Calculated properties

Rb$_{3}$NpF$_{8}$ (I4/mmm, no. 139) by DFT-HSE06 => calculated band gap 3.39 eV